Simulation summary

Within SOGGA, Mn-site Ni (Ni_Mn) (3-fold site) in B2Mn6Si (Immm, orthorhombic) (1 of 24 replaced) (remark: doubtful) is found to have a density of states within about 0.4 eV of the Fermi level of 1.067 states/eV per atom, a spin polarisation near the Fermi level of 1.98 % and a largest spin moment on one atom of 1.066 μB.
Within r2SCAN, the (101) surface of Zr4CuAs (P4/mcc) (6.2 Å film) is found to have a density of states within about 0.2 eV of the Fermi level of 1.149 states/eV per atom.
AlInSe2 (C2/m, monoclinic) was studied in SevenNet-0 (machine-learned potential), where its volume equals 31.5 Å³ per atom.
Within WC, the AlBa2Pt(11-20) surface (R3m, rhombohedral) (4.4 Å thick) (remark: doubtful) is found to have a density of states within about 0.2 eV of the Fermi level of 0.502 states/eV per atom.
Pt-site Cu (Cu_Pt) in PtSi3Y2 (P6/mmm, hexagonal) (1 of 4 replaced) was studied in TM, where its density of states within about 0.4 eV of the Fermi level equals 0.341 states/eV per atom.
PtTa4 (P-1, triclinic) was studied in EAM (force field), where its elastic constant C44 equals 80.95 GPa, its Poisson's ratio (Hill average) equals 0.356, its longitudinal speed of sound in a polycrystal equals 3.961 km/s, its transverse speed of sound in a polycrystal equals 1.871 km/s and its elastic Debye temperature equals 240.1 K.
A freestanding sheet of CuFeO (P4/nmm, tetragonal) (N = 2 layers) was studied in rVV10 (remark: not the ground state), where its density of states within about 0.2 eV of the Fermi level equals 0.749 states/eV per atom, its spin polarisation near the Fermi level equals -49.54 % and its largest spin moment on one atom equals 2.946 μB.
Within r²SCAN+D3(BJ), KRuOCl4 (C2/m) is found to have a net moment of 0.14 μB per atom.